Calculated properties

[ωB97X-D3(BJ)] gaseous BCl2(StBu), name: (tert-butanethiolato)dichloroborane: zero-point energy = 3.584 eV
[ωB97X-D3(BJ)] gaseous AlMe2(OH)⁺, doublet, cation of: hydroxodimethylaluminium: zero-point energy = 2.246 eV
[ωB97X-D3(BJ)] gaseous MoF4Cl2⁺, doublet, cation of: dichlorotetrafluoromolybdenum: zero-point energy = 0.350 eV, lowest harmonic vibrational frequency = 99 cm-1, highest normal-mode frequency (harmonic) = 799 cm-1
[ωB97X-D3(BJ)] gaseous Ta(OH)4, name: tetrahydroxotantalum: zero-point energy = 1.401 eV
[ωB97X-D3(BJ)] gaseous Mo(PMe3)2⁻, sextet, anion of: bis(trimethylphosphine)molybdenum (remark: a ground state's spin is unsure; more diffuse functions might bind the anion more; the ion is at best metastable): zero-point energy = 6.214 eV
[ωB97X-D3(BJ)] gaseous TaClBr4⁺, doublet, rearranged, cation of: tetrabromochlorotantalum: zero-point energy = 0.137 eV, lowest harmonic vibrational frequency = 11 cm-1, highest normal-mode frequency (harmonic) = 439 cm-1
[ωB97X-D3(BJ)] gaseous InMe3(SMe2)⁻, doublet, in loosely held pieces, anion of: (dimethyl sulfide)trimethylindium (remark: the ion is at best metastable): zero-point energy = 4.939 eV
[ωB97X-D3(BJ)] gaseous Hf(SiCl3)Cl3⁺, doublet, rearranged, cation of: trichloro(trichlorosilyl)hafnium: zero-point energy = 0.272 eV, lowest harmonic vibrational frequency = 13 cm-1, highest normal-mode frequency (harmonic) = 651 cm-1
[ωB97X-D3(BJ)] gaseous Re(O)H, name: hydridooxorhenium (remark: a ground state's spin is unsure): zero-point energy = 0.235 eV
[ωB97X-D3(BJ)] gaseous InBr3(py)⁻, doublet, anion of: tribromo(pyridine)indium: zero-point energy = 2.443 eV
[ωB97X-D3(BJ)] gaseous TaCl4(StBu), name: (tert-butanethiolato)tetrachlorotantalum: zero-point energy = 3.545 eV
[ωB97X-D3(BJ)] gaseous ZrH2Cl⁺, singlet, cation of: chlorodihydridozirconium: zero-point energy = 0.347 eV
[ωB97X-D3(BJ)] gaseous VH3⁺, quartet, rearranged, cation of: vanadium trihydride: zero-point energy = 0.523 eV
[ωB97X-D3(BJ)] gaseous W(CO)3, name: tricarbonyltungsten: zero-point energy = 0.690 eV, lowest harmonic vibrational frequency = 91 cm-1, highest normal-mode frequency (harmonic) = 2098 cm-1
[ωB97X-D3(BJ)] gaseous IrCp(CO)2⁻, doublet, anion of: dicarbonyl(cyclopentadienyl)iridium: zero-point energy = 2.667 eV
[ωB97X-D3(BJ)] gaseous BMe2(NH2)⁺, doublet, cation of: aminodimethylborane: zero-point energy = 2.750 eV
[ωB97X-D3(BJ)] gaseous InMe3(SMe2), name: (dimethyl sulfide)trimethylindium: zero-point energy = 5.015 eV
[ωB97X-D3(BJ)] gaseous TaO(OMe)3⁺, doublet, cation of: trimethoxooxotantalum: zero-point energy = 3.493 eV
[ωB97X-D3(BJ)] gaseous ZrCp(NMe2)3⁻, doublet, anion of: (cyclopentadienyl)tris(dimethylamido)zirconium (remark: the ion is at best metastable): zero-point energy = 8.835 eV
[ωB97X-D3(BJ)] gaseous GeMe2(OH)2, name: dihydroxydimethylgermane: zero-point energy = 2.750 eV
[ωB97X-D3(BJ)] gaseous Ru(OAc)2, name: bis(acetato)ruthenium: zero-point energy = 2.831 eV
[ωB97X-D3(BJ)] gaseous AcOH⁺, doublet, cation of: acetic acid: zero-point energy = 1.644 eV, lowest harmonic vibrational frequency = 114 cm-1, highest normal-mode frequency (harmonic) = 3678 cm-1
[ωB97X-D3(BJ)] gaseous C2F, name: fluoroethynyl radical: zero-point energy = 0.200 eV
[ωB97X-D3(BJ)] gaseous Sb(SH)3, name: tris(sulfanyl)antimony: zero-point energy = 0.776 eV, lowest harmonic vibrational frequency = 92 cm-1, highest normal-mode frequency (harmonic) = 2754 cm-1